Task: estimate the DFT-r2SCAN result for an orthorhombic NbPtSi(210) slab (space group Pnma).
Answer: non-dissociative CH<sub>4</sub> adsorption energy with the r2SCAN functional -0.28 eV

Task: estimate the DFT-r2SCAN result for a Heusler LiRhGa<sub>2</sub>(111) slab.
Answer: non-dissociative CH<sub>4</sub> adsorption energy with the r2SCAN functional -0.12 eV

Task: estimate the DFT-r2SCAN result for an orthorhombic NbCoB<sub>3</sub>(131) slab (space group Cmcm).
Answer: non-dissociative CH<sub>4</sub> adsorption energy with the r2SCAN functional -0.17 eV

Task: estimate the DFT-r2SCAN result for a rutile titania(110) slab.
Answer: non-dissociative CH<sub>4</sub> adsorption energy with the r2SCAN functional -0.19 eV

Task: estimate the DFT-r2SCAN result for a beta-YbDS(110) slab.
Answer: non-dissociative CH<sub>4</sub> adsorption energy with the r2SCAN functional -0.22 eV

Task: estimate the DFT-r2SCAN result for a monoclinic Cu<sub>2</sub>CdGeTe<sub>3</sub>S(010) slab (space group Cm).
Answer: non-dissociative CH<sub>4</sub> adsorption energy with the r2SCAN functional -0.13 eV

Q: What does DFT-r2SCAN give for a monoclinic AcAs<sub>5</sub>(100) slab (space group P2<sub>1</sub>/m)?
A: The non-dissociative CH<sub>4</sub> adsorption energy with the r2SCAN functional is -0.19 eV.

Task: estimate the DFT-r2SCAN result for an orthorhombic Sr<sub>2</sub>PtZn<sub>3</sub>(111) slab (space group Fmmm).
Answer: non-dissociative CH<sub>4</sub> adsorption energy with the r2SCAN functional -0.13 eV

Q: What does DFT-r2SCAN give for the (201) surface of Sc8Ni2Ru (space group C2/m)?
A: The non-dissociative CH<sub>4</sub> adsorption energy with the r2SCAN functional is -0.18 eV.

Task: estimate the DFT-r2SCAN result for a CaCu5-type YFe<sub>5</sub>(10-10) slab.
Answer: non-dissociative CH<sub>4</sub> adsorption energy with the r2SCAN functional -0.11 eV

Q: What does DFT-r2SCAN give for the (10-11) surface of Ca2Zn17 (space group R-3m)?
A: The non-dissociative CH<sub>4</sub> adsorption energy with the r2SCAN functional is -0.21 eV.

Task: estimate the DFT-r2SCAN result for a cadmium germanium diphosphide chalcopyrite(110) slab.
Answer: non-dissociative CH<sub>4</sub> adsorption energy with the r2SCAN functional -0.09 eV